Computed values

r²SCAN with HSE06 band edges predicts that Ti on Ga's site in zinc-blende GaAs in F-43m has a number of unpaired electrons (q = +1) of 0.00, a number of unpaired electrons (q = 0) of 1 and a number of unpaired electrons (q = -1) of 2.
HSE06 gives a random solid solution of (YₓLa₁₋ₓ)₂O₃ (x = 0.625) in Ia3̄ a bandgap calculated with spin–orbit coupling (SOC) of 5.22 eV, a calculated minimum vertical gap between the valence and conduction bands of 5.38 eV and a calculated bowing constant of the band gap of 0.82 eV.